Computed values

Task: estimate the HISS result for tetragonal InB4P4Sb (space group I-4) (constrained to the GaB4P4Sb lattice).
Answer: theoretical smallest direct gap 2.499 eV

Task: estimate the DFT (PBEsol) result for TaIr2Ga (space group P4/mmm).
Answer: elastic constant C13 202.8 GPa, elastic constant C33 402.1 GPa, elastic constant C44 139.7 GPa, Drude plasma energy (mean over directions) 6.682 eV, Drude plasma energy (in the basal plane) 6.726 eV and Drude plasma energy (along c) 6.594 eV

Task: estimate the BLYP result for orthorhombic ordered CaTe0.2Se0.8 (space group Immm).
Answer: volume 29 Å³ per atom

Q: What does PET-OMAD-S (machine-learned potential) give for cubic Mg4AgPt3Sb4 (space group P-43m)?
A: The bulk modulus is 84 GPa.

Q: What does DFT (PBEsol) give for tetragonal Lu3O4Br (space group P4/mmm)?
A: The electron effective mass is 0.33 electron masses.

Q: What does B3PW91 give for Mg4VPAs6 (space group Cm) (remark: doubtful)?
A: The theoretical band gap is 0.9 eV.

Q: What does TASK give for monoclinic Ba2SrCaSe4 (space group P2/m) (remark: doubtful)?
A: The electron effective mass is 0.44 electron masses.

Q: What does PET-OMAD-S (machine-learned potential) give for orthorhombic ordered Sn0.2Ge0.6Si0.2 (space group Imm2)?
A: The shear modulus (Hill average) is 30.96 GPa, the Young's modulus (Hill average) is 79.49 GPa, the Poisson's ratio (Hill average) is 0.284, the Vickers hardness (empirical estimate) is 4.675 GPa, the longitudinal speed of sound in a polycrystal is 4.537 km/s and the transverse speed of sound in a polycrystal is 2.493 km/s.